At the r²SCAN+rVV10 level, F9H3Pa (space group #9) shows an electrons per atom (filled shells, F 2p) of 5.4 and a band centre from the valence band top (filled shells, F 2p) of -1.71 eV.
At the r2SCAN level, Y2Ru3Ga (space group R-3m) shows a unscreened plasma energy of free electrons of 4.09 eV, a least unscreened plasma energy over polarisations of 3.94 eV, a lowest plasmon of 14.70 eV, a plasmonic quality −ε1/ε2 at 633 nm of 0.34, a sunlight absorbed by an opaque piece of 36 % and a daylight through a 10 nm film of 22 %.
At the r2SCAN level, CuGaPPd4 (space group #123) shows a reflectance (450 nm) of 53 %, a reflectance (550 nm) of 56 %, a reflectance (633 nm) of 56 % and a reflectance (650 nm) of 56 %.
At the r2SCAN level, EuO2 (space group #12) shows a mean electron mass of 14.00 m_e.
At the r²SCAN+rVV10 level, Ac2MgNpS6 (space group #14) shows a field gradient Vzz (Mg) of 0.62 ×10²¹ V/m², a field gradient's asymmetry (Mg) of 0.47, a quadrupole coupling size (Mg) of 2.97 MHz, a highest NQR line (Mg) of 0.857 MHz, a field gradient Vzz (Ac) of -16.5 ×10²¹ V/m² and a field gradient's asymmetry (Ac) of 0.11.
At the r²SCAN+U level, F6NbV (space group #2) shows an other spins edge below the valence band top of 5.79 eV and an other spins edge above the conduction band bottom of 0.55 eV.
At the r²SCAN+U shifted to the HSE06 gap level, CoF6LiTl (space group #102) shows a calculated onset above band gap of 0.55 eV, an onset of direct absorption at 10 per μm of 4.70 eV, a direct absorption at 589 nm of 0.00 per μm and an efficiency of an ideal solar cell 0.5 μm thick by direct absorption of 4.4 %.
At the r2SCAN level, Ni7Pt (space group Fm-3m) shows a volume of 11 Å³/atom.
According to r2SCAN, TbIr2Si2 (space group P4/nmm) has a colour CIELAB (L*) of 76, a colour CIELAB (a*) of 1, a colour CIELAB (b*) of 5 and a colour CIELAB (C*) of 5.
At the HSE06 level, O12V5 (space group #1) shows a sizes of the largest moments within atomic spheres (V) of 0.68 μB and a sizes of the largest moments within atomic spheres (O) of 0.10 μB.
According to r2SCAN, BCRh6Y2 (space group #225) has a wavelength (dip in reflectance) of 580 nm and a reflectance (dip in reflectance) of 52 %.
According to r2SCAN, CeO4Rb4 (space group #2) has an energy of formation of -2.1 eV/atom.